Relaxed structures from a DFT study of the gas-phase protolysis Sc(Me-amd)Cp2 + HCOOH → Sc(Me-amd)(HCOO)Cp + CpH; Me-amd: N,N'-dimethylacetamidinate

They can include metastable forms and fragments. Learned potentials proposed many of the starting structures.

A free molecule (10 C, 15 H, 2 N, 2 O and 1 Sc atoms, singlet), relaxed in ωB97X-D3(BJ):
30
pbc="F F F"
Sc -0.051 0.488 -0.913
C -2.092 0.679 1.821
H -2.395 1.679 1.481
H -3.018 0.122 2.051
H -1.526 0.806 2.763
N -1.315 0.051 0.777
C -0.782 -1.159 0.9
C -0.959 -2.047 2.105
H -1.716 -1.662 2.798
H -0.001 -2.131 2.642
H -1.245 -3.06 1.79
N -0.023 -1.516 -0.133
C 0.73 -2.748 -0.136
H 1.465 -2.805 0.689
H 0.08 -3.639 -0.067
H 1.285 -2.824 -1.082
C 1.345 1.773 0.639
H 1.039 1.84 1.684
C 0.965 2.66 -0.398
H 0.305 3.523 -0.297
C 1.558 2.206 -1.602
H 1.434 2.657 -2.587
C 2.306 1.038 -1.31
H 2.857 0.435 -2.032
C 2.174 0.769 0.076
H 2.619 -0.071 0.61
O -0.321 -0.086 -3.012
C -1.275 0.737 -3.094
H -1.831 0.831 -4.05
O -1.611 1.456 -2.111
